DFT results

formula & symmetry & method & result \\
\hline
Sc3Co2Ni & P4/mmm & r²SCAN & formation enthalpy -0.4 eV atom⁻¹ \\
Cs$_{2}$KSb & No. 194 & r2SCAN+rVV10 & 5p-projected electron count per Sb site in the occupied bands 4.8; occupied Sb 5p band centre relative to the VBM -0.37 eV \\
ZrNi6Sn & P4/mmm & r²SCAN & 5p-projected electron count per Sn site in the occupied bands 3.0; barycentre of the filled part of the Sn 5p band referenced to the Fermi energy -4.65 eV \\
CaSc3Zr2N6 & C2/m & r²SCAN & absorption cross section per particle volume (C$_{abs}$/V) for a small sphere immersed in water, 400 to 700 nm 5.5 μm²/μm³; absorption cross section per particle volume (C$_{abs}$/V) for a small sphere immersed in water, 700 to 1350 nm 21 μm²/μm³ \\
Au$_{2}$AgIn & No. 119 & r²SCAN & 5d-projected electron count per Au site in the occupied bands 9.7; barycentre of the filled part of the Au 5d band referenced to the Fermi energy -4.72 eV; 4d-projected electron count per Ag site in the occupied bands 9.8; barycentre of the filled part of the Ag 4d band referenced to the Fermi energy -4.97 eV; 5s-projected electron count per In site in the occupied bands 1.4; barycentre of the filled part of the In 5s band referenced to the Fermi energy -6.04 eV \\
CaNiPdO$_{4}$ & No. 74 & r2SCAN+U & electron effective mass m* 1.70 m_0 \\
La6Si2Bi & Immm & r²SCAN & net magnetization 0.3 μ_B/atom \\
CeGeO & No. 139 & r²SCAN & net magnetization 0.0 μ_B/atom \\